When TmAgSn [P-62m] is calculated with r2SCAN, the bulk elastic modulus is 83 GPa.

When tetragonal Y4ScMg5 [P4/mmm] is calculated with r2SCAN, the bulk elastic modulus is 46 GPa.